DFT results

| crystal | space group | theory | remark | incompressibility [GPa] |
|---|---|---|---|---|
| TiVNb2O8 | No. 71 | HSE06 hybrid DFT | - | 243 |
| Mg2BeZn3Te6 | No. 156 | PET-OMat-S (machine-learned potential) | - | 40 |
| NaAlMo2O8 (sodium aluminum molybdate) | No. 164 | PET-MAD-S 1.6 (machine-learned potential) | - | 54 |
| SrScZn2Ga2 | No. 164 | PET-OMat-S (machine-learned potential) | - | 51 |
| Sb4TeSe5 | Cm | rVV10 | - | 37 |
| AuIrO2 | P63/mmc | MACE-MPA-0 (machine-learned potential) | - | 120 |
| FeMn3B2 | Fmm2 | PET-OMat-S (machine-learned potential) | - | 213 |
| NbPtGe | P21/m | DFT (PBEsol) | - | 195 |
| Li2CdSiSeS2Te | No. 1 | DFT (PBEsol) | - | 39 |
| BaSr2CaPt | P4/mmm | DFT (PBEsol) | - | 25 |
| BaSr2O3 | No. 164 | DFT (PBEsol) | - | 87 |
| Pt2IrZn | No. 65 | HSE06 hybrid DFT | - | 262 |
| HfTaRh6 | P4/mmm | PET-OMat-S (machine-learned potential) | - | 239 |
| Ru2GeO | No. 160 | MACE-MPA-0 (machine-learned potential) | doubtful: the cell is unstable against strain in DFT | 213 |
| Rb2Ca2SbBi | P4mm | HSE06 hybrid DFT | - | 18 |
| Zr6AlSn | No. 123 | PET-OMAD-S (machine-learned potential) | - | 95 |
| B4PAsSb2 | No. 160 | PET-OMAD-S+D3(BJ) (machine-learned potential) | - | 127 |
| VHfS3Se | No. 156 | rVV10 | - | 40 |
| VNi | P4/mmm | optB86b-vdW | - | 216 |
| AuAlS2 | R-3m | r2SCAN meta-GGA | - | 89 |
| CaH2 (calcium dihydride) | No. 225 | DFT (PBEsol) | - | 46 |
| TiPd2 | No. 71 | DFT (PBEsol) | - | 184 |
| Ti3MoSi2 | No. 65 | DFT (PBEsol) | - | 168 |
| CdHgZn2Se4 | Cm | DFT (PBEsol) | - | 57 |